DFT results

Formula  Symmetry  System  Theory  Lowest In–Zn antisite pair formation energy [eV]
BaInZn  No. 62  elements: In and Zn  DFT-r2SCAN  0.03